| formula | space group | theory | average distance d_avg from Ni to the 3 nearest atoms [Å] | average distance d_avg from Pt to the 3 nearest atoms [Å] |
|---|---|---|---|---|
| La4NiPt3Si4 | C2 | DFT-r2SCAN | 2.323 | 2.469 |